According to r2SCAN on HSE06 geometries, Fe on Ga's site next to interstitial Li in wurtzite GaN [P63mc] (charge 0, spin 2, about Cs symmetry, nucleus: Ga with 4 N at 1.91 to 1.97 Å, 3.19 Å from the atom with the most spin) has a ⁶⁹Ga quadrupolar coupling constant CQ of -6.92 MHz and a net unpaired spin inside the atomic Voronoi polyhedron of 0.008 electrons.